Computed values

Within r²SCAN+rVV10, the reaction SiH3Cl(g) → SiH3* + Cl* (dissociative adsorption) at two neighbouring rebonded atoms at a step's foot (bare Si and bare Si) on otherwise H-covered Si(001)-(2×1) with SB steps (rebonded) (surface cell area 4.73 nm²) is found to have a R(Si-Si) in the transition-state geometry, new bond of 3.04 angstrom, a R(Cl-Si) in the transition-state geometry, new bond of 2.36 angstrom, a d(Si–Cl) at the TS (bond cleaved) of 2.23 angstrom and a lower bound on the imaginary vibrational wavenumber of the transition state of 147 cm-1.